DFT results

According to LAK on r²SCAN geometries, crystalline InGaZnO<sub>4</sub> (R3m) containing 7.7×10²⁰ cm⁻³ of substitutional La on 6.25% of the In positions (crystal with Ga and Zn in separate layers, periodic array of neutral dopants, at the undoped r2SCAN lattice, no spin-orbit coupling) (remark: the same calculation in HSE06 missed its lab check) has a theoretical dopant-induced band-gap change ΔE<sub>g</sub> between host-derived band edges of 0.088 eV.
According to TASK on r²SCAN geometries, GaAs (space group F-43m) doped with Zr to 1.4×10²¹ cm⁻³ (6.25% substitution of Ga) (periodic array of neutral dopants, at the undoped r2SCAN lattice, no spin-orbit coupling) (remark: not checked against measurements) has a theoretical dopant-induced band-gap change ΔE<sub>g</sub> between host-derived band edges of 0.338 eV.
According to LAK on r²SCAN+rVV10 geometries, γ-InSe (R3m) with 6.25 % of the In atoms substituted by Zn, i.e. 1.1×10²¹ Zn per cm³ (bulk layered crystal, periodic array of neutral dopants, site beside 3 Se and 1 In (in its layer's lower half, along z), at the undoped r2SCAN+rVV10 lattice, site symmetry 3m, no spin-orbit coupling) (remark: the same calculation in HSE06 missed its lab check; another form is close in energy, and other methods may prefer it) has a theoretical dopant-induced band-gap change ΔE<sub>g</sub> between host-derived band edges of -0.095 eV.
At the HSE06 on r²SCAN geometries level, AlSb (F-43m) with Ge on 3.12% of the Sb sites (5.4×10²⁰ cm⁻³) (periodic array of neutral dopants, at the undoped r2SCAN+rVV10 lattice, no spin-orbit coupling) (remark: this method missed its lab check) shows a theoretical dopant-induced band-gap change ΔE<sub>g</sub> between host-derived band edges of -0.048 eV.